r²SCAN predicts that W_Ga with an additional F near the a-SiO₂/a-InGaZnO₄ interface, model 2 (z = 6.8 Å into amorphous InGaZnO₄, with z = 0 at interface 1) (remark: one site in one model; includes a wider rearrangement of the stack; not checked against measurements) has a binding energy (positive if bound) relative to interstitial F 7.0 Å into the amorphous InGaZnO4 (Fermi level at the VBM of amorphous InGaZnO4) of 0.12 eV, a binding energy (positive if bound) relative to interstitial F 7.0 Å into the amorphous InGaZnO4 (Fermi level at mid-gap of amorphous InGaZnO4) of 0.66 eV and a binding energy (positive if bound) relative to interstitial F 7.0 Å into the amorphous InGaZnO4 (Fermi level at the CBM of amorphous InGaZnO4) of 0.66 eV.